First-principles data

crystal & symmetry & system & theory & remark & result \\
\hline
clean Si(111)-(2×2) with adatoms & - & reaction PH3(g) → PH2* + H* (dissociative adsorption; PH2 goes to the Si rest atom and H to the Si adatom) at an adatom and the nearest rest atom (bare Si and bare Si), 1.54 nm² cell & RPBE//r2SCAN+rVV10 & r2SCAN+rVV10 missed its lab check on barriers; the path was followed in a higher electronic state; the surface has already gained unpaired spins & activation barrier (from the adsorbed state) 0.12 eV \\
In-Ga-Zn oxide (amorphous, 5:1:6 metal atomic ratio) & - & In atom (bonded to 6 O; 3.57 Å from the defect) at an O vacancy holding one H (charge -1; as H on metal; the missing O was bonded to 1 In and 3 Zn; nearest metals Zn at 1.6 Å, Zn at 1.8 Å, In at 2.0 Å, Zn at 2.2 Å and Zn at 3.1 Å) & HSE06 on r2SCAN geometries & such values missed their lab check, which had only other elements; a learned potential made the glass; it may ionize in a larger cell; metals trap two of the electrons, and in HSE06 such forms are almost never as stable as charge +1 & quadrupole coupling C_Q of ¹¹⁵In 153 MHz \\
first transition state in the aqueous cleavage of the Si-N bond of Si(SiH3)(NH2)2-NHSiH3 (a cluster model of silicon-rich nitride) by OH⁻ & - & 3 further explicit waters, etchant at 1 mol/L, associative path; at this point: Si-O forms & B3LYP-D4/C-PCM & - & Si-N distance (bond to the leaving group) 1.735 Å; magnitude of the imaginary frequency 110 cm-1; Si-O distance (forming bond) 2.433 Å; angle between the forming bond and the bond to the leaving group 79 degrees \\
HfI₄ on fluorinated α-Al₂O₃(0001) with 15.3 bridging F/nm² & - & coverage 0.73 per nm², intact & r2SCAN+rVV10 & - & net Bader charge on the adsorbate 0.06 e; vacuum level shift on adsorption 0.07 eV \\
wurtzite CdSe & P63mc & interstitial Cr, with the pure elements as reservoirs & r2SCAN+rVV10 with HSE06 band edges & a lower state may be missing; not checked against measurements & formation energy with Fermi level in mid gap 0.90 eV; most stable charge with Fermi level in mid gap 2 e \\
model SiOCH: methylated a-SiO₂, 2.8 Si-CH₃ nm⁻², 1.4 OH nm⁻² & - & reaction aniline → NHPh* + H* (by N-H scission, opening one of the surface's Si-O bonds), 1.45 nm² cell & optB88-vdW//r2SCAN+rVV10 & r2SCAN+rVV10 missed its lab check on barriers; one patch of a glass that a learned potential made; the slab may have a lower form & activation barrier (from the adsorbed state) 1.60 eV; transition-state energy (relative to the separated reactants) 0.48 eV \\
reaction Ti(N(CH3)2)4* + H* → Ti(N(CH3)2)3* + HN(CH3)2* on Si-terminated C49-TiSi2(021) (axes a < c < b) & - & - & r2SCAN+rVV10//rev-vdW-DF2 & this method puts whole depositions too far uphill & reaction energy (each species adsorbed separately) -0.66 eV \\
monolayer of SnTe isostructural with SnS & - & at +2% strain along the armchair axis with the other axis held, relaxed from a polar start & GGA-PBEsol & not checked against measurements & calculated band gap 0.52 eV \\
bare monoclinic ZrO2(-111) & - & Cl atom (bonded to Zr of the surface) of reacted Si2Cl6 (split into Cl4Si2 (on O and Zr) and 2 × Cl (on Zr)), coverage 0.75 per nm² & r2SCAN+rVV10 & other products may be lower & bond length Cl-Zr (to the surface) 2.54 Å; height above the adsorbate-free surface's top heavy atom 0.9 Å \\
Heusler Ni₂ZnGe & - & r2SCAN structure & HSE06 hybrid DFT & - & mean Fermi velocity 9.87 ×10⁵ m/s \\
amorphous indium zinc oxide with an atomic In:Zn ratio of 5:1 & - & O atom (neighbours Zn at 1.97 Å (which has 4 O), In at 2.12 Å (6 O), In at 2.20 Å (4 O), In at 2.39 Å (6 O); 3.05 Å from the defect) at an O vacancy (charge +1; the missing O was bonded to 2 In and 1 Zn; nearest metals In at 1.6 Å, Zn at 2.1 Å, In at 2.5 Å, In at 2.6 Å and Zn at 2.7 Å) & HSE06 on r2SCAN geometries & a learned potential made the glass; it may ionize in a larger cell; this form is never the stable one in HSE06 & net s spin on the atom (in its PAW sphere) 0.008 electrons; net p spin on the atom (in its PAW sphere) 0.070 electrons \\
bond-breaking step that turns adsorbed CoF₂ into adsorbed CoF plus fluorine adatom on Co/Si-terminated CoSi(100) & - & - & optB88-vdW//rev-vdW-DF2 & the same calculation in rev-vdW-DF2 missed its lab check; no saddle, as the path falls straight to the products & energy of the proposed path's top above the adsorbed reactant 0.00 eV \\
tetragonal RbAg₅Se₃ & P4/nbm & r2SCAN structure & r2SCAN+SOC + Boltzmann transport with a constant mean free path & the same calculation in r2SCAN missed its lab check; its Fermi surface is small, so slight doping could change this greatly; a component's sign depends on the scattering that is assumed; so anisotropic that a polycrystal's value can lie far from the mean & ordinary weak-field Hall coefficient at 295 K (negative if electron-like) (field along a) -218 ×10⁻¹⁰ m³/C; ordinary weak-field Hall coefficient at 295 K (negative if electron-like) (field along c) 10.7 ×10⁻¹⁰ m³/C; ordinary weak-field Hall coefficient at 295 K (negative if electron-like) (averaged over directions) -142 ×10⁻¹⁰ m³/C \\
anatase TiO2 & I41/amd & Al on Ti's site next to N on O's site, in its lowest form at each charge & r2SCAN meta-GGA & the supercell may bias an open shell's anisotropy; not checked against measurements & lowest principal value of the elastic dipole (positive if it expands the crystal) (charge +1, Fermi level at the valence band top) 2.3 eV; middle principal value of the elastic dipole (positive if it expands the crystal) (charge +1, Fermi level at the valence band top) 12.1 eV; highest principal value of the elastic dipole (positive if it expands the crystal) (charge +1, Fermi level at the valence band top) 13.5 eV \\
dissociation of adsorbed CCHCHC into 2 adsorbed CHC on Ni(111) & - & - & optB88-vdW//rev-vdW-DF2 & the same calculation in rev-vdW-DF2 missed its lab check & activation barrier from the adsorbed reactant 1.45 eV \\
Mg,O-codoped wurtzite AlN with 2.08% of the cation sites occupied by Mg and 2.08% of the anion sites by O & - & stress-free, one quasi-random Al47MgN47O cell & HSE06 hybrid DFT & this method missed its lab check & calculated band gap (counting any defect levels) 5.45 eV \\
BN & F-43m & interstitial Cu, charge -1 & PBEsol (partly with r2SCAN force constants) + T-matrix & not checked against measurements; the defect's scattering is probably a little low; a weak resonance can come from the cell's size; from a small supercell, whose images affect the defect strongly & resonant phonon-scattering frequency 5.2 THz \\
reaction Mo((CH3)3CN)(NH)* → Mo((CH3)3CN)N* + H* on Mo/N-terminated β-Mo2N(001) & - & - & harmonic transition-state theory on rev-vdW-DF2 & this method missed its lab check on barriers; the program warned about an electronic state & log10 of the forward rate constant in s⁻¹ (200 °C) -1.1; log10 of the forward rate constant in s⁻¹ (300 °C) 1.4; log10 of the forward rate constant in s⁻¹ (400 °C) 3.1; log10 of the backward rate constant in s⁻¹ (300 °C, per site at unit coverages) 4.3 \\
dissociation of adsorbed AlO into adsorbed Al and O on Ru(0001) & - & - & RPBE//rev-vdW-DF2 & - & activation barrier from the adsorbed reactant 0.39 eV \\
HF₂⁻-induced Si-Si cleavage in water of the SiH₂-SiH₂ linkage in the cyclic a-Si model cluster SiH₂(SiH₂)₄ & - & 3 further explicit waters, etchant at 1 mol/L, associative path & r2SCAN-D4/SMD//B3LYP-D4 & this method missed its lab check; the change with temperature is unreliable; rough, as its top isn't a saddle & log10 of the Eyring rate per bond in s⁻¹ (80 °C, 1 mol/L of etchant) -0.8 \\
beta-gallia & C2/m & C replacing O, charge +3, spin 1/2, on the O site with 3 Ga at a mean 1.91 Å, about C1 symmetry, nucleus: O with 1 C at 1.37 Å and 2 Ga at 1.94 to 2.20 Å, 1.37 Å from the atom with the most spin & HSE06 hybrid DFT & this charge is never the stable one & principal ¹⁷O hyperfine value (smallest in size) 5.73 MHz; principal ¹⁷O hyperfine value (middle in size) 7.36 MHz; principal ¹⁷O hyperfine value (largest in size) -38.2 MHz; core-polarization part of the isotropic ¹⁷O hyperfine coupling 10.4 MHz \\
monoclinic IGZO & P2/m & O self-interstitial, Ga and Zn ordered in rows, charge +1, spin 1/2, about Cs symmetry, nucleus: Ga with 5 O at 1.87 to 2.04 Å, 2.04 Å from the atom with the most spin & HSE06 hybrid DFT & the state is in doubt; the isotropic part lacks core polarization & isotropic ⁶⁹Ga hyperfine coupling a -12.4 MHz; axial ⁶⁹Ga hyperfine coupling b (A∥ = a + 2b) -0.23 MHz \\
L12 TaIr₃ & - & - & GGA-PBEsol & not checked against measurements & product ρλ of resistivity and mean free path (constant mean free path) 12.9 ×10⁻¹⁶ Ω m² \\
aqueous cleavage of the Si-O bond of Si(OH)2F-OSi(OH)3 (a cluster model of SiO2) by water (helped by NH4⁺) & - & 3 further explicit waters, etchant at 1 mol/L, associative path & ωB97M-V/C-PCM//B3LYP-D4 & this method missed its lab check & Gibbs energy barrier at 25 °C (largest rise from the reactants or any minimum reached first) 67.1 kJ/mol; log10 of the Eyring rate per bond in s⁻¹ (25 °C, 1 mol/L of etchant) 1.0 \\
CC(O)C(O)O(a) → CCO(a) + CO₂(a) on the copper (111) surface & - & - & rev-vdW-DF2 & this method missed its lab check & activation barrier from the adsorbed reactant 0.09 eV \\
gaseous Ti(OiPr)⁻ & - & triplet, anion of: isopropoxotitanium & ωB97X-D3(BJ) & - & Ti-O distance 1.903 Å \\
hcp Ru(0001) / Ta-terminated NaCl-structure TaN(111) / hcp Ru(0001) heterostructure, the TaN being 3 atomic planes thick & - & listed from the bottom up, matched at 4:3:4 surface cells, strained by up to 0.3%, each crystal's close-packed rows turned from the last one's by 30° then 30° & r2SCAN meta-GGA & this method missed its lab check; an idealized interface & work of adhesion (between the TaN and the upper Ru) 5.99 J/m² \\
substitutional N at the O site in a-InGaZnO with In:Ga:Zn = 2:1:2 & - & at an O site originally bonded to Ga at 1.90 Å, Zn at 2.05 Å, Zn at 2.05 Å, Zn at 2.05 Å & HISS & a learned potential made the glass; not checked against measurements, and a related check on crystals missed; a single hole may be bound too weakly; one site in one model & effective correlation energy U -1.20 eV \\
tetragonal tungsten disilicide & I4/mmm & Mg replacing Si, rich limits set by the pure elements or spontaneous vacancies, ignoring other compounds & PBEsol on r2SCAN geometries & not checked against measurements; may not be converged with the cell's size & solution energy (W-rich, Mg from bulk Mg) 0.77 eV; solution energy (Si-rich, Mg from bulk Mg) 1.44 eV \\
Mo(110) (one adatom) & - & added Mo atom (originally bonded to 4 Mo) carrying 1 hfac, 1.75 nm² cell & r2SCAN+rVV10 & a state may be metastable & Bader charge of the Mo atom 0.27 e; total Bader charge of the ligands -2.23 e; outward displacement of the Mo atom 0.02 Å; length of the Mo atom's shortest bond to the surface 2.36 Å; number of the Mo atom's remaining bonds to the surface 4 \\
gaseous C2F6 & - & name: hexafluoroethane & B2GP-PLYP-D3(BJ)//ωB97X-D3(BJ) & not checked against measurements; the ion is at best metastable & adiabatic electron affinity (the anion is much stretched) -0.91 eV; anion vertical detachment energy (the anion is much stretched) 2.70 eV \\
Σ25 (430)[001] symmetric tilt grain boundary in diamond-cubic C & - & - & r2SCAN meta-GGA & not checked against measurements & work of separation 7.68 J/m² \\